When β-NiUO4 is calculated with r2SCAN+U, the maximum atomic magnetic moment μ_max is 1.69 Bohr magnetons, the saturation magnetization is 0.00 T and the magnetic energy difference ΔE = E_other − EFM (lowest-energy other order) is -3 meV per magnetic atom. We ran DFT-r2SCAN on triclinic O32 Sn7 Ta1 W8 [P1, triclinic] and found that its maximum atomic magnetic moment μ_max is 0.13 Bohr magnetons, its saturation magnetization is 0.01 T, its absolute DOS spin polarization at EF is 34 % and its magnetic energy difference ΔE = E_other − EFM (lowest-energy other order) is 14 meV per magnetic atom. When monoclinic Ga1 O6 Ru1 Sr2 [C2/m, monoclinic] is calculated with DFT-r2SCAN, the maximum atomic magnetic moment μ_max is 1.53 Bohr magnetons, the saturation magnetization is 0.00 T and the magnetic energy difference ΔE = E_other − EFM (lowest-energy other order) is -45 meV per magnetic atom. We ran r2SCAN+U on Ca8La8Fe8RhSn7O48 [P1] (remark: the magnetic order is undecided) and found that its maximum atomic magnetic moment μ_max is 4.02 Bohr magnetons, its saturation magnetization is 0.01 T and its magnetic energy difference ΔE = E_other − EFM (lowest-energy other order) is -16 meV per magnetic atom.